Calculated properties

compound	space group	system	method	remark	result
SrNH	Pnma	S on N's site, in the growth that favours it most	r2SCAN with HSE06 band edges	further charges may be stable	formation energy with Fermi level at valence band top (charge +1) -0.72 eV
SrBi₂Al₂O₇	#155	-	r2SCAN meta-GGA	-	rms displacement along one axis at 298 K (Sr) 0.098 Å; rms displacement along one axis at 298 K (Bi) 0.097 Å; rms displacement along one axis at 298 K (Al) 0.091 Å; rms displacement along one axis at 298 K (O) 0.126 Å
rhombohedral LiNbO₃(11-20) with a C49 ZrSi₂(001) overlayer	-	-	r2SCAN+rVV10 with HSE06 band edges	this method failed a lab check: a barrier's change between two metals on one substrate	electron barrier 0.54 eV; hole barrier 4.44 eV
LaSe2	P21/c	N on Se's site, site 4e at 0.5 0.68 0.38	HSE06 hybrid DFT	-	transition level above valence band (0/-1) 0.00 eV; transition level below conduction band (0/-1) 0.68 eV
YScZn	I4mm	-	r2SCAN meta-GGA	-	field gradient Vzz (Y) -3.16 ×10²¹ V/m²; field gradient's asymmetry (Y) 0.01; field gradient Vzz (Sc) -0.23 ×10²¹ V/m²; field gradient's asymmetry (Sc) 0.93; quadrupole coupling size (Sc) 1.22 MHz; highest NQR line (Sc) 0.236 MHz
CaTiS₃	#62	-	r2SCAN+SOC	The undoped crystal's own electrons and holes change the coefficient by 10 μV/K or more up to 10¹⁸ per cm³ at 600 K and up to 10¹⁹ at 900 K, and the second set's often at heavier doping and lower temperature too. Those values, of which some even have their sign reversed, hang on the gap, and on giving electrons and holes the same relaxation time. r2SCAN usually makes a gap too narrow. HSE06 gives these bands a gap of 1.00 eV	undoped Seebeck coefficient (b, 900 K) -63 μV/K
SrCaMnTiO₆	#99	-	r2SCAN+SOC	-	orbital moments (spins along c, Mn) -0.017 μB; orbital moments (spins along a, Mn) -0.015 μB
RaGdAgSe₃	#63	-	r2SCAN+rVV10	-	magnon bandwidth 0.22 meV; fastest magnon speed 0.14 km/s
LaNbIr₂Al	#119	-	r2SCAN meta-GGA	-	field gradient Vzz (Ir) 18.1 ×10²¹ V/m²; field gradient's asymmetry (Ir) 0.48; quadrupole coupling size (Ir) 357 MHz; highest NQR line (Ir) 185 MHz
LiNbO3-type ZnGeO3	R3c	-	r2SCAN meta-GGA	signs depend on the cell's orientation	Pockels coefficient (r13) -0.20 pm/V
Ca₃Mg₂Au₃	#193	197Au Mössbauer spectrum	r2SCAN meta-GGA	-	quadrupole splitting (Au) 2.27 mm/s; field gradient Vzz (Au) 21.2 ×10²¹ V/m²; field gradient's asymmetry (Au) 0.22
Mg₃MnN₃	#63	-	r2SCAN meta-GGA	-	Neel temperature 53 K
K₃Ce₃PuS₈	#166	-	r2SCAN+rVV10	-	field gradient Vzz (K) -1.34 ×10²¹ V/m²; field gradient's asymmetry (K) 0.30; quadrupole coupling size (K) 1.96 MHz; highest NQR line (K) 0.993 MHz
ScCoRh₂C	#123	-	r2SCAN+SOC	-	orbital moments (spins along a, Co) 0.016 μB
PbCo(PO₄)₂	#12	-	r2SCAN+U	-	electron density of states mass 0.70 m_e; effective density of conduction states at 300 K 1.5e+19 per cm³; distance to the next conduction band of its spin 0.83 eV; hole mass 32 m_e; hole density of states mass 16 m_e; effective density of valence states at 300 K 1.5e+21 per cm³
Co₅Ir	#65	-	r2SCAN meta-GGA	-	field gradient Vzz (Ir) 1.36 ×10²¹ V/m²; field gradient's asymmetry (Ir) 0.48; quadrupole coupling size (Ir) 26.8 MHz; highest NQR line (Ir) 13.9 MHz
WFe₂Pt₃	#123	-	r2SCAN meta-GGA	-	field gradient Vzz (W) 4.08 ×10²¹ V/m²
La6CoIrSn2	C2/m	-	r2SCAN meta-GGA	-	field gradient Vzz (Ir) 14.6 ×10²¹ V/m²; field gradient's asymmetry (Ir) 0.03
LaY₂Sb₂	#127	-	r2SCAN+rVV10	-	field gradient Vzz (La) 12.6 ×10²¹ V/m²; field gradient's asymmetry (La) 0.00; quadrupole coupling size (La) 62.5 MHz; highest NQR line (La) 13.4 MHz; field gradient Vzz (Y) 3.19 ×10²¹ V/m²; field gradient's asymmetry (Y) 0.13
K₂PaWO₆	#225	-	HSE06 hybrid DFT	-	sizes of the largest moments within atomic spheres (W) 0.49 μB; sizes of the largest moments within atomic spheres (Pa) 0.10 μB
CaHfSi₂O₇	#5	-	r2SCAN meta-GGA	-	rms displacement at 298 K (Si, a) 0.060 Å; rms displacement at 298 K (Si, b) 0.065 Å; rms displacement at 298 K (Si, c) 0.061 Å; rms displacement at 298 K (O, a) 0.085 Å; rms displacement at 298 K (O, b) 0.084 Å; rms displacement at 298 K (O, c) 0.088 Å
fibrous red P	#2	electrons	r2SCAN+SOC	-	Seebeck coefficient at 300 K (doping 1e+21 per cm³) -74 μV/K
KNaOsCl₆	#149	-	r2SCAN+rVV10	-	field gradient Vzz (Os) -36.2 ×10²¹ V/m²; field gradient's asymmetry (Os) 0.83; quadrupole coupling size (Os) 752 MHz; highest NQR line (Os) 417 MHz
ordered Zr₀.₇₅Ti₀.₂₅O₂	#121	substitutional Nb impurity at the Zr site, Wyckoff position 4d (0, 0.5, 0.25)	r2SCAN with HSE06 band edges	further charges may be stable	transition level above valence band (+1/0) 4.10 eV; transition level below conduction band (+1/0) 1.03 eV